DFT results

## K2Mg5Sn3 (I4/mmm)
DFT-PBEsol results
E_form: -0.24 eV/atom

## tetragonal Ta2RuFe (No. 123)
DFT-PBEsol results
E_form: -0.25 eV/atom

## tetragonal Ag2YInSe4 (No. 82)
DFT-r2SCAN results
E_form: -0.88 eV/atom

## rhombohedral VMoN2 (No. 166)
PET-OMat-S (machine-learned potential) results
E_form: -0.60 eV/atom

## monoclinic MnCoNi2 (No. 12)
DFT (LDA) results
E_form: 0.04 eV/atom

## monoclinic Nb2S5 (No. 12)
SevenNet-l3i5 (machine-learned potential) results
E_form: -0.63 eV/atom

## half-Heusler yttrium platinum antimonide
SevenNet-0 (machine-learned potential) results
E_form: -1.22 eV/atom

## rhombohedral SnPbS2 (No. 166)
DFT (LDA) results
E_form: -0.63 eV/atom

## orthorhombic divanadium hydride (No. 21)
PET-MAD-S 1.6 (machine-learned potential) results
E_form: -0.18 eV/atom

## hexagonal MoTaTe4 (No. 187)
DFT-PBE results
remark: doubtful: it includes the strain energy of another functional's geometry
E_form: -0.30 eV/atom

## monoclinic ordered Sn0.125Ge0.125Si0.75 (No. 6)
DFT-PBEsol results
E_form: 0.08 eV/atom

## monoclinic In3Ga2AlAs6 (No. 8)
rVV10 results
remark: doubtful: it includes the strain energy of another functional's geometry
E_form: -0.25 eV/atom